Computed values

| Formula | Space group | System | Method | Result |
|---|---|---|---|---|
| Ti2W5 | Fmmm | +1.5% [001] uniaxial strain, lateral dimensions fixed | DFT-PBEsol | DOS near EF (about ±0.2 eV) 0.904 states/eV per atom; elastic strain energy 3.784 meV atom⁻¹; uniaxial stress (+ tensile, − compressive) 5.464 GPa |
| Mg2Hg4S5Se | P3m1 | - | DFT-PBE | heat of formation -0.53 eV atom⁻¹ |